Computed values

We ran ωB97M-V//ωB97X-D3(BJ) on gaseous Ru(C4H6)(CO)3 (name: (butadiene)tricarbonylruthenium) and found that its proportion of Ru 4d character in the extra electron's orbital at the rearranged anion geometry is 40 %, its proportion of C 2p character in the extra electron's orbital at the rearranged anion geometry is 27 %, its proportion of C 2s character in the extra electron's orbital at the rearranged anion geometry is 12 %, its proportion of O 2p character in the extra electron's orbital at the rearranged anion geometry is 9 %, its residual weight of the rearranged anion's excess-electron orbital after projection onto the occupied free-atom shells is 9 % and its r.m.s. radius of the captured electron's orbital in the anion after structural rearrangement is 1.9 angstrom.